DFT results

At the r2SCAN+rVV10 level, a freestanding (001)-oriented HfO$_2$ thin film 8 cation layers thick, cut from the ferroelectric orthorhombic Pca2_1 phase (polar axis ∥ c, H$_2$O coverage of 2 per 26 Å² cell on each face, face signs from as-cut P) (remark: not checked against measurements; the film left that phase as it relaxed, and what it became depends on the search) shows an eff. coordination no., cation layer 7 from the positive-polarization side of 6.8 and an eff. coordination no., cation layer 8 from the positive-polarization side of 6.7. At the r2SCAN+rVV10 level, a freestanding (110)-oriented ZrO$_2$ thin film 8 cation layers thick, cut from the ferroelectric orthorhombic Pca2_1 phase (c-axis polarization, substitution of 2 F for one O on both sides of the slab (3 per side, cell area 37 Å²)) (remark: not checked against measurements; it may have no barrier to the lower form; only metastable) shows an eff. coordination no., cation layer 7 from the higher-vacuum-level side of 6.5 and an eff. coordination no., cation layer 8 from the higher-vacuum-level side of 6.1. According to r2SCAN+rVV10, a freestanding (101)-oriented Hf$_{0.5}$Zr$_{0.5}$O$_2$ thin film 8 cation layers thick, cut from the ferroelectric orthorhombic Pca2_1 phase (1 × (H⁺ attached to the negative side, Cl⁻ to the positive side) per 37 Å² cell, Hf and Zr occupying alternate planes, polar along c) (remark: not checked against measurements) has an eff. coordination no., cation layer 7 from the positive-polarization side of 6.5 and an eff. coordination no., cation layer 8 from the positive-polarization side of 5.0. At the r2SCAN+rVV10 level, a free-standing (110) film of 14 cation layers cut from zinc blende (F-43m) ZnO (clean slab, indexed to a 4.5 × 4.5 × 4.5 Å bulk cell) (remark: not checked against measurements) shows an ECN of cation layer 7 from each surface, averaged over the two sides of 4.0. At the r2SCAN+rVV10 level, a free-standing (210) film of 14 cation layers cut from rock salt (Fm-3m) MgO (bare) (remark: not checked against measurements) shows an ECN of cation layer 7 from each surface, averaged over the two sides of 6.0. According to r2SCAN+rVV10, a free-standing (0001) film of 8 cation layers cut from α (corundum, R-3c) Al2O3 (indexed on a 4.8 × 4.8 × 13.0 Å cell, with 2 HF taken up on each face per 20 Å² cell) (remark: not checked against measurements; sensitive to the arrangement of H) has an eff. coordination no., cation layer 7 from the higher-vacuum-level side of 5.8 and an eff. coordination no., cation layer 8 from the higher-vacuum-level side of 5.0. According to r2SCAN+rVV10, a free-standing (0001) film of 10 cation layers cut from wurtzite (P63mc) AlN (2×2 cell, with 3 × (OH⁻ added on the positive face and H⁺ added on the negative face) per 33 Å² cell) (remark: not checked against measurements) has an eff. coordination no., cation layer 7 from the positive-polarization side of 4.0, an eff. coordination no., cation layer 8 from the positive-polarization side of 4.0, an eff. coordination no., cation layer 9 from the positive-polarization side of 4.0 and an eff. coordination no., cation layer 10 from the positive-polarization side of 3.9.